r²SCAN+rVV10 gives the band of the O-H stretch of hydrogen-bonded OH bonded to two Sr and Ti (4 modes per cell) on hydroxylated tetragonal SrTiO3(001), SrO-ended, with 3.3 OH that bridge two Sr and 3.3 lattice OH per nm² (1.2 nm² cell) (remark: such values missed their lab check in r2SCAN+rVV10; the real surface's full reconstruction is left out) a harmonic wave number of the lowest-energy mode in the band of 2767 cm^-1 and a ν̃_harm of the band's highest-wavenumber component of 2787 cm^-1.
r²SCAN+rVV10 predicts that the band of the Si-H stretch of SiH bonded to three C (5 modes per cell) at the reacting site before the step Si-H* + HfCl4 → Si-HfCl3* + HCl on 4H-SiC(0001) with 1 ML of H atop the surface Si atoms (1.0 nm² cell) has a harmonic wave number of the lowest-energy mode in the band of 2174 cm^-1 and a ν̃_harm of the band's highest-wavenumber component of 2189 cm^-1.
r²SCAN+rVV10 gives the band of the skeletal bend at Mo bonded to five C and N (mixed with the skeletal bend at C bonded to Mo and O; 2 modes per cell) at the reacting site after the step Mo(CO)6 → Mo(CO)5* + CO on β-Si3N4(0001) with NH2 and NH coverages of 6.0 and 6.0 nm⁻² (1.5 nm² cell) (remark: such values missed their lab check in r2SCAN+rVV10; the product may have lower forms) a harmonic wave number of the lowest-energy mode in the band of 620 cm^-1 and a ν̃_harm of the band's highest-wavenumber component of 647 cm^-1.
r²SCAN+rVV10 gives the band of the antisymmetric C-H stretch of CH3 bonded to N (4 modes per cell) at the reacting site after the step O-H* + O-Hf(NEtMe)3* → (O)2Hf(NEtMe)2* + HNEtMe (earlier: Hf(NEtMe)4 binds at O-H and loses NEtMe as HNEtMe) on amorphous SiO2 surface model (OH coverage = 4.1 nm⁻²) (1.5 nm² cell) (remark: such values missed their lab check in r2SCAN+rVV10; one small patch, and a learned potential made the glass; the product may have lower forms) a harmonic wave number of the lowest-energy mode in the band of 2993 cm^-1, a ν̃_harm of the band's highest-wavenumber component of 3048 cm^-1, a harmonic IR band position for out-of-plane polarization of 3005 cm^-1 and an IR frequency in the harmonic approximation, with the E-field along the surface of 3016 cm^-1.
r²SCAN+rVV10 gives the band of the bend of OH bonded to three La (mixed with the bend of OH bonded to two La; the 4th highest in wavenumber of 6 such; 5 modes per cell) on hydroxylated hexagonal La2O3(0001), with 10.0 OH per nm² (1.2 nm² cell) (remark: such values missed their lab check in r2SCAN+rVV10; one of several forms of this termination) a harmonic wave number of the lowest-energy mode in the band of 588 cm^-1, a ν̃_harm of the band's highest-wavenumber component of 678 cm^-1, a harmonic IR band position for out-of-plane polarization of 645 cm^-1 and an IR frequency in the harmonic approximation, with the E-field along the surface of 617 cm^-1.
r²SCAN+rVV10 gives the band of the antisymmetric deformation of SiH3 bonded to Ge (4 modes per cell) at the reacting site after the step Si2H6(g) → SiH3* + SiH3* (at neighbouring atoms of two dimers in one row (bare Ge and bare Ge)) on otherwise H-terminated Si(001)-2×1 (2.4 nm² cell) (remark: the product may have lower forms) a harmonic wave number of the lowest-energy mode in the band of 931 cm^-1, a ν̃_harm of the band's highest-wavenumber component of 943 cm^-1, a harmonic IR band position for out-of-plane polarization of 943 cm^-1 and an IR frequency in the harmonic approximation, with the E-field along the surface of 935 cm^-1.
r²SCAN+rVV10 predicts that the band of the Ge-S stretch of SH bonded to Ge (mixed with the motion of the slab's own bonds; 4 modes per cell) on germanium (100)-(2×1) surface with one SH group and one hydrogen atom per dimer and the groups lined up on one side of the row (1.3 nm² cell) has a harmonic wave number of the lowest-energy mode in the band of 359 cm^-1 and a ν̃_harm of the band's highest-wavenumber component of 383 cm^-1.
r²SCAN+rVV10 predicts that the band of the O-H stretch of weakly hydrogen-bonded OH bonded to Ga (6 modes per cell) on GaN(10-10) passivated with one OH group on every outermost Ga and one H atom on every outermost N (1.0 nm² cell) has a harmonic wave number of the lowest-energy mode in the band of 3707 cm^-1 and a ν̃_harm of the band's highest-wavenumber component of 3717 cm^-1.
r²SCAN+rVV10 predicts that the band of the skeletal bend at Hf bonded to five F and O (mixed with the skeletal bend at Hf bonded to two F and four O; 2 modes per cell) on amorphous HfO2 with 6.7 F per nm² (1.2 nm² cell) (remark: such values missed their lab check in r2SCAN+rVV10; one small patch, and a learned potential made the glass; less sure, as it couples to atoms that were held) has a harmonic wave number of the lowest-energy mode in the band of 499 cm^-1 and a ν̃_harm of the band's highest-wavenumber component of 503 cm^-1.
r²SCAN+rVV10 gives the band of the antisymmetric O-H stretch of hydrogen-bonded OH2 bonded to Zn (4 modes per cell) on hydroxylated WZ ZnO(10-10) (per nm²: 3.0 terminal OH, 3.0 μ-OH, 3.0 H2O) (1.3 nm² cell) (remark: such values missed their lab check in r2SCAN+rVV10) a harmonic wave number of the lowest-energy mode in the band of 2972 cm^-1 and a ν̃_harm of the band's highest-wavenumber component of 2978 cm^-1.
r²SCAN+rVV10 predicts that the band of the rock of NH2 bonded to Al (mixed with the Al-N stretch of NH2 bonded to Al; 4 modes per cell) at the reacting site before the step N-H* + Hf(NMe2)4 → N-Hf(NMe2)3* + HNMe2 on AlN(10-10) passivated with one NH2 group on every outermost Al and one H atom on every outermost N (0.9 nm² cell) (remark: less sure, as it couples to atoms that were held) has a harmonic wave number of the lowest-energy mode in the band of 724 cm^-1, a ν̃_harm of the band's highest-wavenumber component of 754 cm^-1, a harmonic IR band position for out-of-plane polarization of 735 cm^-1 and an IR frequency in the harmonic approximation, with the E-field along the surface of 725 cm^-1.
r²SCAN+rVV10 predicts that the band of the antisymmetric Mo-O stretch of O bonded to three Mo (the lower in wavenumber of 2 such; 8 modes per cell) on Mo(110), with half a layer of O in threefold hollows (2×1) (1.1 nm² cell) (remark: such values missed their lab check in r2SCAN+rVV10) has a harmonic wave number of the lowest-energy mode in the band of 374 cm^-1 and a ν̃_harm of the band's highest-wavenumber component of 399 cm^-1.
r²SCAN+rVV10 gives the band of the bend of SiH bonded to two Ge and Si (2 modes per cell) at the reacting site after the step Si-H* + Hf(NMe2)4 → Si-Hf(NMe2)3* + HNMe2 on Si0.5Ge0.5(100)-(2×1):H (one H bonded to each dimer atom) (1.2 nm² cell) (remark: one random arrangement of the alloy; the product may have lower forms) a harmonic wave number of the lowest-energy mode in the band of 608 cm^-1 and a ν̃_harm of the band's highest-wavenumber component of 641 cm^-1.
r²SCAN+rVV10 predicts that the band of the bend of OH bonded to three In (the lower in wavenumber of 2 such; 3 modes per cell) on hydroxylated (111) facet of bixbyite-structured In2O3 with 3.4 bridged OH groups/nm² (1.8 nm² cell) (remark: such values missed their lab check in r2SCAN+rVV10) has a harmonic wave number of the lowest-energy mode in the band of 576 cm^-1 and a ν̃_harm of the band's highest-wavenumber component of 584 cm^-1.
r²SCAN+rVV10 predicts that the band of the symmetric Ru-O stretch of O bonded to three Ru (2 modes per cell) at the reacting site after the step O2 → O* + O* (O2 dissociates at its O-O bond) on clean (0001) surface of ruthenium (1.0 nm² cell) (remark: such values missed their lab check in r2SCAN+rVV10; the product may have lower forms) has a harmonic wave number of the lowest-energy mode in the band of 533 cm^-1 and a ν̃_harm of the band's highest-wavenumber component of 551 cm^-1.
r²SCAN+rVV10 gives the band of the bend of CH bonded to three C (mixed with the motion of the slab's own bonds; 10 modes per cell) at the reacting site before the step C-H* + MoO2Cl2 → C-MoO2Cl* + HCl on diamond (111) face with all top-layer carbon atoms singly terminated by hydrogen (0.9 nm² cell) a harmonic wave number of the lowest-energy mode in the band of 1244 cm^-1 and a ν̃_harm of the band's highest-wavenumber component of 1293 cm^-1.
r²SCAN+rVV10 predicts that the band of the antisymmetric Ge-H stretch of GeH3 bonded to Si (4 modes per cell) at the reacting site after the step Ge2H6(g) → GeH3* + GeH3* (at the two atoms of one dimer (bare Si and bare Si)) on Si0.25Ge0.75(001) slab with 2×1 reconstruction and H passivation of the remaining surface sites (2.5 nm² cell) (remark: the product may have lower forms) has a harmonic wave number of the lowest-energy mode in the band of 2133 cm^-1 and a ν̃_harm of the band's highest-wavenumber component of 2140 cm^-1.
r²SCAN+rVV10 gives the band of the antisymmetric C-H stretch of CH3 bonded to N (the lower in wavenumber of 2 such; 2 modes per cell) at the reacting site after the step O-H* + SiMe2(NMe2)2 → O-SiMe2(NMe2)* + HNMe2 on hydroxylated α-Al2O3(0001) with a bridging OH density of 15.3 nm⁻² (1.4 nm² cell) (remark: such values missed their lab check in r2SCAN+rVV10; the product may have lower forms) a harmonic wave number of the lowest-energy mode in the band of 2988 cm^-1 and a ν̃_harm of the band's highest-wavenumber component of 3001 cm^-1.
r²SCAN+rVV10 predicts that the band of the Ta-O stretch of OH bonded to Ta (the higher in wavenumber of 2 such; 3 modes per cell) on amorphous Ta2O5 surface model (OH coverage = 4.7 nm⁻²) (1.3 nm² cell) (remark: such values missed their lab check in r2SCAN+rVV10; one small patch, and a learned potential made the glass) has a harmonic wave number of the lowest-energy mode in the band of 669 cm^-1, a ν̃_harm of the band's highest-wavenumber component of 728 cm^-1, a harmonic IR band position for out-of-plane polarization of 708 cm^-1 and an IR frequency in the harmonic approximation, with the E-field along the surface of 689 cm^-1.